First-principles data

Ta at the Σ9 (111)/(-1-15)[1-10] asymmetric tilt grain boundary in fcc Cu (substituting for Cu, 3.01 solute atoms per nm²) was studied in LAK + Landauer transport (remark: the same calculation in r2SCAN missed its lab check on pure metals' clean boundaries; a lower structure may exist; the solute changed the boundary's structure; may not be converged), where its segregation-induced change in GB specific resistance equals 0.3 fΩ m², its ASR (area-specific resistance) equals 0.446 fΩ m², its mean electron reflection probability for incidence from the (111) grain equals 33.0 %, its mean electron reflection probability for incidence from the (-1-15) grain equals 33.7 % and its G/A (Landauer) equals 0.7476 ×10¹⁵ S/m².

Within LAK + Landauer transport, Mg at the (310)[001] Σ5 STGB of bcc W (substituting for W, 6.3 solute atoms per nm²) (remark: the same calculation in r2SCAN missed its lab check on pure metals' clean boundaries; the solute changed the boundary's structure; may not be converged) is found to have a segregation-induced change in GB specific resistance of 1.75 fΩ m², an ASR (area-specific resistance) of 3.03 fΩ m², an average reflection probability R of 69.9 % and a G/A (Landauer) of 0.2306 ×10¹⁵ S/m².

Within PBEsol + Landauer transport, manganese at a Σ3 (112)[1-10] symmetrical tilt grain boundary in face-centered cubic iridium (substituting for Ir, 5.52 solute atoms per nm²) (remark: the same calculation in r2SCAN missed its lab check on pure metals' clean boundaries; what a magnetic solute adds depends strongly on the functional; may not be converged) is found to have a segregation-induced change in GB specific resistance of 0.17 fΩ m², an ASR (area-specific resistance) of 0.732 fΩ m², an average reflection probability R of 59.6 % and a G/A (Landauer) of 0.8134 ×10¹⁵ S/m².

titanium at a Σ3 (112)[1-10] symmetrical tilt grain boundary in face-centered cubic rhodium (substituting for Rh, 2.83 solute atoms per nm²) was studied in LAK + Landauer transport (remark: the same calculation in r2SCAN missed its lab check on pure metals' clean boundaries; may not be converged), where its segregation-induced change in GB specific resistance equals 0.090 fΩ m², its ASR (area-specific resistance) equals 0.438 fΩ m², its average reflection probability R equals 50.5 % and its G/A (Landauer) equals 1.154 ×10¹⁵ S/m².